[r2SCAN meta-GGA] Ru₂Rh₄Pd (space group R-3m): reflectivity at 450 nm = 76 %, reflectivity at 550 nm = 80 %, reflectivity at 633 nm = 81 %, reflectivity at 650 nm = 81 %
[r²SCAN+rVV10] Cs₃LaPu₂Te₆ (space group C2/m): V/N = 41.5 Å^3/atom
[r2SCAN meta-GGA] Ag₂PO₄ (space group Fddd): resistivity–mean free path product along the worst axis = 95.9 ×10⁻¹⁶ Ω m², transport spin polarization = -99 %
[r2SCAN meta-GGA] cubic BAs (space group F-43m): electron occupation of the 2p subshell per boron atom = 2.6, electron occupation of the 4s subshell per arsenic atom = 1.3, arsenic 4s band centre (filled states only, valence band top at zero) = -12.40 eV, electron occupation of the 4p subshell per arsenic atom = 3.1, arsenic 4p band centre (filled states only, valence band top at zero) = -4.95 eV
[r2SCAN meta-GGA] Zr₄PtC₂ (space group Cmcm): resistivity–mean free path product along the worst axis = 57.8 ×10⁻¹⁶ Ω m²
[r2SCAN meta-GGA] ZrNbCu (space group P4/nmm): L* (CIELAB colour) = 79, color coordinate a* = 0.00, b* value = 0.00, C*ab = 0.00
[r2SCAN meta-GGA] Ca2IrCu (space group P4/mmm): absorptive part of the interband relative permittivity at 0.5 eV = 52, absorptive part of the interband relative permittivity at 0.75 eV = 37, absorptive part of the interband relative permittivity at 1 eV = 36, absorptive part of the interband relative permittivity at 1.25 eV = 39, absorptive part of the interband relative permittivity at 1.5 eV = 29, absorptive part of the interband relative permittivity at 2 eV = 11
[r2SCAN meta-GGA] Sr₂TiIrO₆ (space group Fm-3m): σ_abs/V for a small spherical nanoparticle in water at λ = 400–700 nm = 8.1 μm²/μm³, σ_abs/V for a small spherical nanoparticle in water at λ = 700–1350 nm = 2.0 μm²/μm³
[r2SCAN meta-GGA] Mg₈PdSn₂ (space group Immm): resistivity–mean free path product along the worst axis = 27.6 ×10⁻¹⁶ Ω m²
[r²SCAN + spin-orbit coupling] LiAg₂VS₄ (space group I-42m): valence-band spin splitting = 25 meV, valence-band spin-splitting strength αv = 0.27 eV Å, magnitude of the conduction-band spin splitting = 0.00 meV
[r2SCAN meta-GGA] Ba₂SrRhO₆ (space group C2/m): conduction-band effective mass = 1.30 m_e
[r2SCAN meta-GGA] AgAsSeS (space group Pm): σ_abs/V for a small spherical nanoparticle in water at λ = 400–700 nm = 11 μm²/μm³, σ_abs/V for a small spherical nanoparticle in water at λ = 700–1350 nm = 3.2 μm²/μm³
[r²SCAN+rVV10] C₂₂H₂₄N₂O₆S (space group P1): conduction-band effective mass = 32.00 m_e
[r2SCAN meta-GGA] ZnMn₄Se₈ (space group F-43m): V/N = 21.9 Å^3/atom
[r2SCAN meta-GGA] ZrNb₂Pd₉ (space group I4/mmm): unscreened Drude ħω_p = 4.09 eV, minimum unscreened plasma energy over polarizations = 2.73 eV, lowest plasmon energy ħω_pl = 9.57 eV, total solar absorptance of an opaque surface = 45 %, fraction of daylight transmitted by a 10-nm-thick film = 14 %, hyperbolic bandwidth = 0.00 eV
[r2SCAN meta-GGA] LaIrAuGe₂ (space group P4/nmm): electron occupation of the 5d subshell per gold atom = 9.6, band center ε_5d − EF of occupied Au states = -4.92 eV, electron occupation of the 4s subshell per germanium atom = 1.4, band center ε_4s − EF of occupied Ge states = -9.01 eV, electron occupation of the 4p subshell per germanium atom = 2.8, band center ε_4p − EF of occupied Ge states = -3.44 eV